Computed values

| formula | symmetry | system | functional | remark | ²⁹Si Fermi contact term [MHz] | anisotropic ²⁹Si hyperfine constant b (A∥ = a + 2b) [MHz] |
|---|---|---|---|---|---|---|
| diamond cubic Si | Fd$\bar{3}$m | complex formed by a C interstitial defect and a substitutional In atom, charge 0, spin 1/2, about Cs symmetry, nucleus: Si with 4 Si at 2.33 to 2.36 Å, 3.41 Å from the atom with the most spin, mean of 2 alike | HSE06 | sensitive to the k-mesh; the isotropic part lacks core polarization | -26.5 | -5.34 |
| 4H-SiC | - | N interstitial defect, 4H polytype, charge 0, spin 1/2, about Cs symmetry, nucleus: Si with 4 C at 1.85 to 1.89 Å, 4.4 Å from the atom with the most spin, mean of 2 alike | HSE06 | the isotropic part lacks core polarization | -12.9 | -1.38 |